Simulation summary

compound  case  theory  remark  stable charge with the Fermi level at the VBM of amorphous Y2O3 [e]  stable charge with the Fermi level at the CBM of amorphous Y2O3 [e]
V_O near the a-Y₂O₃/a-SiO₂ interface  2.7 Å deep in the a-Y₂O₃ layer measured from interface 1, bonded to 4 Y  r2SCAN meta-GGA  one site in one model; shallow levels aren't counted; the defect moves or rebonds away from this site; a lower structure may be missing  2  -1